Calculated properties

* Ag2 Al1 Ti1, slab cut parallel to the (110) plane, around 8 angstroms thick, outermost titanium swapped out for niobium: vdW-DF-C09 electronic density of states near the Fermi level (within about 0.2 eV) 0.804 states/eV per atom
* VPd5Au2 [I4/mmm], (100) surface, 3.9 Å film: r2SCAN electronic density of states near the Fermi level (within about 0.2 eV) 0.814 states/eV per atom
* (100) Pt1 Si2 Ti1 surface [Pmn2_1], 4.0 Å thick film: r²SCAN+SOC electronic density of states near the Fermi level (within about 0.2 eV) 0.526 states/eV per atom
* Ru2NiGeSi2 [P4/mmm], (110) surface, 8.4 Å film: vdW-DF2 electronic density of states near the Fermi level (within about 0.2 eV) 0.470 states/eV per atom
* CoCuAl [P21/m], (100) surface, 3.8 Å film: r2SCAN electronic density of states near the Fermi level (within about 0.2 eV) 0.552 states/eV per atom, spin polarisation near the Fermi level -15.70 %, maximum atom-resolved spin moment 1.808 μB
* (101) Ca2 Cu4 Mg1 surface [I4/mcm], 12.0 Å thick film: r2SCAN electronic density of states near the Fermi level (within about 0.2 eV) 0.455 states/eV per atom
* Ag1 Ti1, slab cut parallel to the (101) plane, around 14 angstroms thick, outermost silver swapped out for gold: BLYP electronic density of states near the Fermi level (within about 0.2 eV) 0.745 states/eV per atom
* (311) Cu3Au-type TiPt3 surface, 5.9 Å thick film: r2SCAN electronic density of states near the Fermi level (within about 0.2 eV) 0.740 states/eV per atom